When Si$_2$H$_6$* → 2 SiH$_3$* on F-precovered Mo(110) (10.7 F/nm²) (simulation cell of 1.12 nm² in the surface plane) is calculated with harmonic transition-state theory on r2SCAN+rVV10//rev-vdW-DF2 (remark: the same calculation in rev-vdW-DF2 missed its lab check on clean surfaces' barriers; the layer rearranges into a higher form than its reference, and a lower one may exist; an adsorbed state may be short-lived; the layer has a lower arrangement that the search missed; only an estimate, as no saddle converged; further bonds break past the saddle), the log10 of the reverse rate constant in s⁻¹ at 300 °C, per site at unit coverages is -17.3.